{"formula": "wurtzite AlN", "sg": "P6_3mc", "case": "substitutional Sc impurity at the Al site neighboring a N vacancy (Sc_Al–V_N), charge -2, spin 1/2, about C1 symmetry, nucleus: Al with 4 N at 1.85 to 1.90 Å, 5.28 Å from the atom with the most spin", "xc": "r²SCAN on HSE06 geometries", "remark": "the isotropic part lacks core polarization", "a_iso(²⁷Al) [MHz]": 27.9, "²⁷Al anisotropic hyperfine constant b (A∥ = a + 2b) [MHz]": 1.56}
{"formula": "alpha-Al2O3", "sg": "R-3c", "case": "Si on Al's site next to Zr on Al's site, charge -1, spin 1/2, about C1 symmetry, nucleus: Al with 6 O at 1.73 to 2.03 Å, 2.89 Å from the atom with the most spin", "xc": "DD-PBE0 on HSE06 geometries", "remark": "this charge is never the stable one; the isotropic part lacks core polarization", "a_iso(²⁷Al) [MHz]": 25.3, "²⁷Al anisotropic hyperfine constant b (A∥ = a + 2b) [MHz]": 0.78}